Computed values

Within HSE06@PBE, ordered ZnSe0.5Te0.5 in P3m1, No. 156 ((11-20) biaxial strain, ε_∥ = +1.5%, ε_⊥ = 0) is found to have a theoretical smallest direct gap of 1.072 eV. As measured, unstrained ZnSe0.5Te0.5 (alloy, F-43m) has a band gap of 2.3 eV.
Within LDA, K2PtC2 in P-3m1, No. 164 is found to have a mean electron effective mass of 0.23 electron masses.
ordered Cd0.4Zn0.6Se0.2Te0.8 in R3m, No. 160 (at 1 GPa) was studied in r²SCAN, where its theoretical smallest direct gap equals 1.054 eV.
ordered Hg0.25Zn0.75Te in P3m1, No. 156 ((11-20) biaxial strain, ε = -1.5%) was studied in GGA-PBEsol, where its mean electron effective mass equals 0.05 electron masses.
Within GGA-PBE, Be in P6_3/mmc, No. 194 is found to have a density of states within about 0.2 eV of the Fermi level of 0.068 states/eV per atom and an energy relative to the bcc structure of -103.0 meV/atom.
Within GGA-PBE, HfIr3Rh3As4 in Amm2 (+1% biaxial strain in the (100) plane) (remark: doubtful) is found to have a longest distance from Ir to its first shell of neighbours of 2.952 Å.
ZrCl4 in P2/c, No. 13 (uniaxial strain ∥ [100]: -3%, transverse dimensions constant) was studied in LDA (remark: doubtful), where its mean electron effective mass equals 2.86 electron masses.
Ba3ZrTi2O9 in Amm2, No. 38 ((001) biaxial strain, ε = -1%) was studied in rigid-ion Morse (force field) (remark: doubtful), where its energy relative to the unstrained cell equals 2.986 meV/atom and its mean in-plane stress, positive in tension equals -3.610 GPa.
Al2NP in P-6m2 was studied in HSE06, where its theoretical smallest direct gap equals 1.787 eV.
Within GGA-PBEsol, ordered W0.5Mo0.5N in P6_3/mmc, No. 194 is found to have a density of states within about 0.4 eV of the Fermi level of 0.372 states/eV per atom and an energy relative to the P3m1 order with 6% unlike pairs of -42.88 meV/atom.
Within r2SCAN+rVV10, BaPbTiSnO6 in I-4, No. 82 is found to have a theoretical smallest direct gap of 3.462 eV.
Within GGA-PBEsol, ordered Mg0.5Cd0.5S0.25Te0.75 in Pmm2, No. 25 is found to have a formation energy of -0.68 eV per atom.
Within GGA-PBEsol, Cd3PAs in Pmm2, No. 25 is found to have a volume of 24.2 Å³ per atom.
Within GGA-PBE, Ti4C3N in R-3m, No. 166 ((0001) biaxial strain, ε = +1.5%) is found to have a lattice constant a of 3.096 Å, a lattice constant c of 29.64 Å, a density of 4.890 g/cm³, a mean distance to the nearest neighbour of 2.155 Å, a shortest distance from Ti to its first shell of neighbours of 2.139 Å and a longest distance from Ti to its first shell of neighbours of 2.200 Å.
Within PET-OMAD-S (machine-learned potential), InGa3B2N6 in P3m1 is found to have a formation energy of -0.33 eV per atom.
A nanosheet of ordered W0.5Mo0.5O3 (-2% in-plane uniaxial strain perpendicular to the shortest lattice vector) was studied in PET-OMAD-S (machine-learned potential) (remark: doubtful), where its energy relative to the unstrained cell equals 5.053 meV/atom and its uniaxial stress, positive in tension equals -5.194 N/m.
Within PET-OMat-S (machine-learned potential), Mn3Fe3Sn2N2 in P-4m2 is found to have a bulk modulus of 94 GPa.
Within PET-MAD-S 1.6+D3(BJ) (machine-learned potential), LiSbS2 in P-3m1, No. 164 is found to have an elastic constant C44 of 23.63 GPa, a Poisson's ratio (Hill average) of 0.253, a longitudinal speed of sound in a polycrystal of 4.627 km/s, a transverse speed of sound in a polycrystal of 2.660 km/s and an elastic Debye temperature of 323.7 K.
Within GGA-PBEsol, Cu2BaO2 in I4_1/amd, No. 141 is found to have a formation energy of -1.36 eV per atom.
ordered Mg0.5Zn0.5O in P3m1, No. 156 was studied in GGA-PBE, where its volume equals 12.3 Å³ per atom.
Within HSE06@PBE, YInAl2N4 in Pmmm, No. 47 (at 5 GPa) is found to have a theoretical smallest direct gap of 2.562 eV.
Within r²SCAN, ordered Al0.25Ga0.75N in P3m1, No. 156 (uniaxial [11-20] strain of -2.25%) (remark: without LO-TO splitting) is found to have a highest zone-center phonon frequency of 786 cm⁻¹.
Within LDA, TiCo in Pm-3m, No. 221 ((001) biaxial strain, ε_∥ = +1.5%, ε_⊥ = 0) is found to have a density of states within about 0.2 eV of the Fermi level of 1.421 states/eV per atom, a mean Fermi velocity of 3.051 10⁵ m/s and a largest spin moment on one atom of 0.000 μB.
ordered Ga0.5Al0.5P in Cm, No. 8 (uniaxial [010] strain of +1.2%) was studied in GFN1-xTB (tight binding), where its energy relative to the unstrained cell equals 0.985 meV/atom and its uniaxial stress, positive in tension equals 1.197 GPa.